First-principles data

With DD-r2SCANH with spin-orbit coupling, we obtain for IrS2 in Pnma, orthorhombic (using the r²SCAN-relaxed structure) a calculated minimum direct band gap of 1.04 eV. In experiments on it, the optical gap is 0.9 eV (orthorhombic, polycrystal, p-type). With r2SCAN+D4, we obtain for rock-salt EuSe a length of lattice vector a of 6.098 angstrom. In experiments on it, a = 6.197 Å (NaCl type).